MnFeGa (space group P6_3/mmc, hexagonal)
functional: r²SCAN
calculated energy band gap: 0.00 eV